First-principles data

Cd4SeSTe2 in Pm, no. 6
functional: HSE06
remark: doubtful: it includes the strain energy of another functional's geometry
mixing energy relative to Cd2SeTe and Cd2STe in the R3m structure: -0.054 meV atom⁻¹